Computed values

ZrGeO4 (space group P-4m2) was studied in rigid-ion Morse (force field), where its wavenumber of the lowest-lying optical phonon at the Brillouin zone centre (negative if imaginary) equals -164.1 cm^-1. Within GFN1-xTB (tight binding), AlB5As6 (space group Amm2) is found to have a wavenumber of the lowest-lying optical phonon at the Brillouin zone centre (negative if imaginary) of -252.2 cm^-1. Within PBE, GeSi7 (space group P-43m) (-3.6% biaxial strain in the (001) plane) is found to have a wavenumber of the lowest-lying optical phonon at the Brillouin zone centre (negative if imaginary) of 98.95 cm^-1. Within PET-OMat-S (machine-learned potential), zincblende GaSb (space group F-43m) (-1.6% uniaxial strain along [001]) is found to have a wavenumber of the lowest-lying optical phonon at the Brillouin zone centre (negative if imaginary) of 211.8 cm^-1.